Simulation summary

At the SevenNet-l3i5 (machine-learned potential) level, VAgGe (P4/nmm) (remark: without LO-TO splitting) shows an ω_max(Γ) of 281 cm⁻¹. At the HISS level, Ta2Si (I4/mcm) (remark: without LO-TO splitting) shows an ω_max(Γ) of 451 cm⁻¹. According to PET-OMAD-S (machine-learned potential), Ru3Ti2Nb (P4/mmm) (using the ZrTi2Ru3 cell parameters) (remark: without LO-TO splitting) has an ω_max(Γ) of 320 cm⁻¹. According to SOGGA, Bi2ZnK2Cs2 (R-3m) (remark: without LO-TO splitting) has an ω_max(Γ) of 249 cm⁻¹. At the DFT-r2SCAN level, Cu2SiTe3 (Imm2) (remark: without LO-TO splitting) shows an ω_max(Γ) of 349 cm⁻¹. According to vdW-DF2, Ir2LaP2 (I4/mmm) (under 6 GPa pressure) (remark: without LO-TO splitting) has an ω_max(Γ) of 371 cm⁻¹. According to DFT-HSE06, InNi4Lu (F-43m) (remark: without LO-TO splitting) has an ω_max(Γ) of 311 cm⁻¹. According to PET-OMat-S (machine-learned potential), Ga2RhSc3 (P4/mmm) (remark: doubtful: it relaxed to a cell whose proportions differ from the given one's by over 8%; without LO-TO splitting) has an ω_max(Γ) of 268 cm⁻¹. According to DFT-PBEsol, CoCrSe2 (P-31m) (remark: doubtful; without LO-TO splitting) has an ω_max(Γ) of 248 cm⁻¹. According to DFT-PBEsol, Ga2In3P2Sb3 (R3m) (using the In3Al2P2Sb3 cell parameters) (remark: without LO-TO splitting) has an ω_max(Γ) of 329 cm⁻¹. At the DFT-r2SCAN level, SnZn6O8 (Fm-3m) (remark: without LO-TO splitting) shows an ω_max(Γ) of 609 cm⁻¹. At the DFT-PBEsol level, LuFrSe2 (P63/mmc) (remark: without LO-TO splitting) shows an ω_max(Γ) of 191 cm⁻¹. According to PET-OMAD-S (machine-learned potential), Au2TlNaTe2 (P-3m1) (remark: without LO-TO splitting) has an ω_max(Γ) of 139 cm⁻¹. At the MACE-MPA-0 (machine-learned potential) level, GaScCO (P63mc) (remark: without LO-TO splitting) shows an ω_max(Γ) of 496 cm⁻¹. At the DFT-r2SCAN level, PbSnMg2S2Se2 (Cm) (remark: without LO-TO splitting) shows an ω_max(Γ) of 304 cm⁻¹. According to PET-OMAD-S (machine-learned potential), Sc4AsSb2Bi (P2/m) (-2.4% biaxial strain in the (001) plane) (remark: without LO-TO splitting) has an ω_max(Γ) of 266 cm⁻¹.